Computed values

Calculations on the gas-phase dissociation GeCl2(OiPr) → GeCl(OiPr) + Cl with B2GP-PLYP-D3(BJ)//ωB97X-D3(BJ) (remark: not checked against measurements) yield a bond dissociation energy at 0 K of 1.82 eV. Calculations on gas-phase C2H fragmenting into C2 and atomic hydrogen (parent molecule: ethynyl radical) with ωB97M-V//ωB97X-D3(BJ) (remark: not checked against measurements) yield a bond dissociation energy at 0 K of 4.95 eV. With CCSD(T)//ωB97X-D3(BJ), we obtain for C3H6(g) dissociating to C2H3(g) and CH3(g) (parent molecule: propene) (remark: not checked against measurements) a bond dissociation energy at 0 K of 4.27 eV. With B2GP-PLYP-D3(BJ)//ωB97X-D3(BJ), we obtain for gas-phase AsHI fragmenting into AsI and atomic hydrogen (remark: not checked against measurements) a bond dissociation energy at 0 K of 2.66 eV. Calculations on the gas-phase dissociation Hdmap → (CH3)2NCH2C(CH3)OH + H (parent molecule: 1-dimethylamino-2-propanol) with B2GP-PLYP-D3(BJ)//ωB97X-D3(BJ) (remark: not checked against measurements) yield a bond dissociation energy at 0 K of 3.80 eV. With r2SCAN-D4//ωB97X-D3(BJ), we obtain for the gas-phase dissociation EtCOOH → C2H5 + HOCO (parent molecule: propionic acid) (remark: not checked against measurements) a bond dissociation energy at 0 K of 3.69 eV. With r2SCAN-D4//ωB97X-D3(BJ), we obtain for the gas-phase dissociation PH(SiH3) → PH + SiH3 (remark: not checked against measurements) a bond dissociation energy at 0 K of 2.74 eV. Calculations on the gas-phase dissociation ZnMe(tBu) → Zn(tBu) + CH3 with B2GP-PLYP-D3(BJ)//ωB97X-D3(BJ) (remark: not checked against measurements) yield a bond dissociation energy at 0 K of 2.87 eV. Calculations on the gas-phase dissociation SiMe(OH)3 → SiMe(OH)2 + OH with CCSD(T)//ωB97X-D3(BJ) (remark: not checked against measurements) yield a bond dissociation energy at 0 K of 5.86 eV. With ωB97M-V//ωB97X-D3(BJ), we obtain for the gas-phase dissociation Mo(CO)4(PH3) → Mo(CO)3(PH3) + CO (remark: not checked against measurements) a bond dissociation energy at 0 K of 1.53 eV. With B2GP-PLYP-D3(BJ)//ωB97X-D3(BJ), we obtain for the gas-phase dissociation LaMe2 → LaMe + CH3 (remark: not checked against measurements) a bond dissociation energy at 0 K of 2.50 eV. With PBE0-D3(BJ)//ωB97X-D3(BJ), we obtain for the gas-phase dissociation TaCl4(NC4H8) → TaCl3(NC4H8) + Cl (ligand: pyrrolidino) (remark: not checked against measurements) a bond dissociation energy at 0 K of 3.89 eV.